Simulation summary

We ran hybrid DFT (HSE06) on a (110) slab of Zr2MnRh intermetallic (≈11 Å thick, Mn → Fe substitution at the outermost Mn sites) and found that its density of states within about 0.2 eV of the Fermi level is 0.447 states/eV per atom.